CrGa in Pm-3m, +0.8% uniaxial strain along [111] / DFT (PBEsol) / magnetic moment: 0.00 μB/atom